Computed values

Calculations on TiNiAl2 (space group No. 123) with r²SCAN yield a number of 3d electrons per titanium atom in filled states of 3.0, a Ti 3d-band center vs. E_F (occupied states) of -1.31 eV, a number of 3d electrons per nickel atom in filled states of 9.0, a Ni 3d-band center vs. E_F (occupied states) of -2.34 eV, a number of 3p electrons per aluminum atom in filled states of 2.4 and an Al 3p-band center vs. E_F (occupied states) of -3.70 eV.

With r²SCAN, we obtain for YBS3O12 (space group No. 15) a number of 4d electrons per yttrium atom in filled states of 1.1, a VBM-referenced center of mass of the occupied Y 4d partial DOS of -4.71 eV, a number of 2p electrons per boron atom in filled states of 1.1, a VBM-referenced center of mass of the occupied B 2p partial DOS of -7.90 eV, a number of 3p electrons per sulfur atom in filled states of 1.2 and a VBM-referenced center of mass of the occupied S 3p partial DOS of -6.50 eV.

With r²SCAN, we obtain for BaPt(PO4)2 (space group No. 12) a number of 2p electrons per oxygen atom in filled states of 5.0 and a VBM-referenced center of mass of the occupied O 2p partial DOS of -3.78 eV.

With r²SCAN+U, we obtain for La3BiMn8O20 (space group Pm) a number of 6p electrons per bismuth atom in filled states of 1.2, a VBM-referenced center of mass of the occupied Bi 6p partial DOS of -3.92 eV, a number of 3d electrons per manganese atom in filled states of 4.8, a VBM-referenced center of mass of the occupied Mn 3d partial DOS of -3.59 eV, a number of 2p electrons per oxygen atom in filled states of 4.9 and a VBM-referenced center of mass of the occupied O 2p partial DOS of -2.81 eV.

With r²SCAN, we obtain for Ca2IrPdN (space group No. 123) a number of 5d electrons per iridium atom in filled states of 7.7, an Ir 5d-band center vs. E_F (occupied states) of -2.97 eV, a number of 4d electrons per palladium atom in filled states of 9.7, a Pd 4d-band center vs. E_F (occupied states) of -2.13 eV, a number of 2p electrons per nitrogen atom in filled states of 4.3 and a N 2p-band center vs. E_F (occupied states) of -5.34 eV.

Calculations on Sc5SnSe4 (space group No. 87) with r²SCAN yield a number of 4p electrons per selenium atom in filled states of 4.8 and a Se 4p-band center vs. E_F (occupied states) of -5.10 eV.

Calculations on Bi2CrO6 (space group No. 136) with r²SCAN yield a number of 6s electrons per bismuth atom in filled states of 1.3, a Bi 6s-band center vs. E_F (occupied states) of -9.61 eV, a number of 6p electrons per bismuth atom in filled states of 1.1, a Bi 6p-band center vs. E_F (occupied states) of -5.44 eV, a number of 3d electrons per chromium atom in filled states of 4.0 and a Cr 3d-band center vs. E_F (occupied states) of -2.59 eV.

With r²SCAN, we obtain for CsLiPdF6 (space group No. 149) a number of 5p electrons per cesium atom in filled states of 6.0, a VBM-referenced center of mass of the occupied Cs 5p partial DOS of -4.88 eV, a number of 4d electrons per palladium atom in filled states of 7.5, a VBM-referenced center of mass of the occupied Pd 4d partial DOS of -3.14 eV, a number of 2p electrons per fluorine atom in filled states of 5.6 and a VBM-referenced center of mass of the occupied F 2p partial DOS of -2.43 eV.

With r²SCAN, we obtain for Rh3Pt4 (space group No. 71) a number of 4d electrons per rhodium atom in filled states of 8.2, a Rh 4d-band center vs. E_F (occupied states) of -2.79 eV, a number of 5d electrons per platinum atom in filled states of 8.9 and a Pt 5d-band center vs. E_F (occupied states) of -3.73 eV.

Calculations on TcRu3 (space group No. 194) with r²SCAN yield a number of 4d electrons per technetium atom in filled states of 5.9, a Tc 4d-band center vs. E_F (occupied states) of -3.06 eV, a number of 4d electrons per ruthenium atom in filled states of 7.2 and a Ru 4d-band center vs. E_F (occupied states) of -3.12 eV.

With r²SCAN, we obtain for K5NaO3 (space group No. 12) a number of 3p electrons per potassium atom in filled states of 6.0, a VBM-referenced center of mass of the occupied K 3p partial DOS of -13.41 eV, a number of 2p electrons per oxygen atom in filled states of 5.4 and a VBM-referenced center of mass of the occupied O 2p partial DOS of -0.41 eV.

With r²SCAN+rVV10, we obtain for Rb2ZnSnBr6 (space group No. 148) a number of 5p electrons per tin atom in filled states of 1.5, a number of 4p electrons per bromine atom in filled states of 5.6 and a VBM-referenced center of mass of the occupied Br 4p partial DOS of -2.42 eV.